Calculated properties

Task: estimate the r2SCAN meta-GGA result for In₃Cu₅O₄ in No. 5 (biaxial ε_∥ = +2%, (001) plane).
Answer: energy relative to the unstrained cell 1.127 meV/atom and mean in-plane stress, positive in tension 0.596 GPa

Q: What does DFT (PBE) give for GaBPSb in No. 160 (remark: doubtful: it includes the strain energy of another functional's geometry)?
A: The formation energy is 0.01 eV per atom.

Q: What does DFT-LDA give for AlCu in No. 123?
A: The density of states within about 0.2 eV of the Fermi level is 0.290 states/eV per atom.

Task: estimate the PBE+D4 result for Ga2AlN3 in P63mc (+3.38% shear strain between [0001] and [11-20]).
Answer: electron effective mass 0.22 electron masses

Q: What does DFT (PBEsol) give for Pd₂RuNiGe₂ in No. 187?
A: The volume is 13.7 Å³ per atom.

Task: estimate the AM05 result for H4CoO2BrCl in Cm (spins ferromagnetic) (remark: doubtful: it includes the strain energy of another functional's geometry).
Answer: formation energy -0.78 eV per atom

Q: What does DFT (PBEsol) give for WMo₂Si₆ in No. 21 (biaxial ε_∥ = +1.5%, (010) plane)?
A: The lattice constant a is 4.648 Å, the lattice constant b is 7.872 Å, the lattice constant c is 6.680 Å, the density is 7.396 g/cm³, the mean distance to the nearest neighbour is 2.581 Å and the shortest distance from W to its first shell of neighbours is 2.606 Å.

Q: What does DFT (PBEsol) give for Ga₂InBAs₄ in No. 6 (biaxial ε_∥ = +3.6%, (001) plane)?
A: The energy relative to the unstrained cell is 25.28 meV/atom and the mean in-plane stress, positive in tension is 4.961 GPa.

Task: estimate the DFT (PBEsol) result for MgCoO2 in Pmn21 (-1% biaxial strain in the (010) plane).
Answer: volume 11.5 Å³ per atom

Q: What does DFT (PBE) give for an atomically thin sheet of NbSn₃S₈ (in-plane strain: +0.5%, biaxial)?
A: The mean distance to the nearest neighbour is 2.544 Å, the height between the outermost atoms is 2.958 Å, the shortest distance from Nb to its first shell of neighbours is 2.502 Å and the longest distance from Nb to its first shell of neighbours is 2.502 Å.

Task: estimate the r2SCAN meta-GGA result for MoAl₂ in No. 139.
Answer: density of states within about 0.2 eV of the Fermi level 0.860 states/eV per atom and mean Fermi velocity 3.231 10⁵ m/s

Measurements on Ag2O2 (P21/c) find a formation enthalpy of -5.8 kcal/mol (298 K).
Task: estimate the DFT (PBE) result for silver(II) oxide (AgO) in No. 131 (remark: doubtful: it includes the strain energy of another functional's geometry).
Answer: formation energy -0.07 eV per atom

Q: What does DFT (PBEsol) give for NaCd₄As₃ in No. 166?
A: The formation energy is -0.17 eV per atom.

Q: What does DFT-LDA give for HfSnTi₂O₈ in No. 3 (remark: doubtful: it includes the strain energy of another functional's geometry)?
A: The formation energy is -3.16 eV per atom.

Q: What does PET-OMAD-S (machine-learned potential) give for ordered LuIn₁.₅Ga₁.₅ in No. 25?
A: The bulk modulus is 65 GPa.

Task: estimate the DFT (PBE) result for ordered CsPbCl₁.₅I₁.₅ in No. 115 (3 GPa).
Answer: change in volume -12.37 %

Q: What does PBE+D3(BJ) give for TaWS₄ in No. 187?
A: The volume is 18.1 Å³ per atom.

Experimentally, unstrained CuGaSe2 (chalcopyrite, I-42d) has a highest zone-centre phonon of 273 cm⁻¹ (single crystal, E mode, Raman).
Task: estimate the PET-OMAD-S+D3(BJ) (machine-learned potential) result for chalcopyrite copper gallium diselenide (-1% axial strain in the [001] direction) (remark: without LO-TO splitting).
Answer: highest zone-center phonon 254 cm⁻¹

Task: estimate the SCAN result for CoNi₃Ge₂Si₂ in No. 99 (-0.8% axial strain in the [001] direction).
Answer: calculated band gap 0.00 eV

Q: What does DFT (PBEsol) give for SrPbZr₂O₆ in No. 25 (remark: doubtful)?
A: The hole mass (harmonic mean over directions) is 1.843 m_e.

Task: estimate the DFT (PBE) result for Pd3PtGe2Si2 in Pm.
Answer: density 9.334 g/cm³, mean distance to the nearest neighbour 2.475 Å, lattice constant a 5.698 Å, lattice constant b 3.600 Å, lattice constant c 6.207 Å and β of the conventional cell 90.25 °

Q: What does revPBE+D3(BJ) give for Cs2TlBiBr6 in Fm-3m?
A: The calculated smallest direct gap is 1.806 eV.

Q: What does RPBE give for a sheet of W2S3Se (remark: doubtful)?
A: The ionization energy is 5.63 eV.

Q: What does DFT (PBEsol) give for Sn3C5 in P-43m?
A: The volume is 12.8 Å³ per atom.